calcium tin fluoride (CaSn2F11) (Ibam, orthorhombic) by HSE06 -> theoretical band gap with SOC 4.48 eV
sodium copper bromide (NaCuBr4) (P21/c, monoclinic) by r2SCAN -> r2SCAN gap without SOC 0.32 eV